MnF<sub>3</sub> (manganese(III) fluoride) in P2<sub>1</sub>/c by r²SCAN+U → J<sub>s</sub> 0.93 T
Cs8Sb2Se in Immm by r²SCAN+rVV10 → average electron effective mass 0.31 m₀